Calculated properties

rev-vdW-DF2 predicts that Ti(cyclo[CCHCHCHCH])(N(CH3)2)3 adsorbed on Al-terminated Al3Ti(110) has a shortest Ti-Al distance (adsorbate Ti, surface Al) of 2.90 angstrom, a shortest N-Al distance (adsorbate N, surface Al) of 2.01 angstrom, a shortest C-Al distance (adsorbate C, surface Al) of 2.12 angstrom, a longest Ti-N bond length in the adsorbate of 2.21 angstrom, a longest C-N bond length in the adsorbate of 1.48 angstrom and a d(Ti–C) in the adsorbate of 2.10 angstrom. r²SCAN+rVV10 predicts that Ti(NMe2)4 adsorbed on bare RuAl(110) (molecularly adsorbed at 1.00 per nm²) has a shortest adsorbate–surface Ti–Al distance of 3.01 angstrom, a shortest adsorbate–surface N–Ru distance of 2.18 angstrom, a shortest adsorbate–surface H–Ru distance of 1.98 angstrom, a largest Ti-N bond length change, adsorbed minus free molecule of 0.152 angstrom, a largest C-H bond length change, adsorbed minus free molecule of 0.043 angstrom and a largest C-N bond length change, adsorbed minus free molecule of 0.027 angstrom.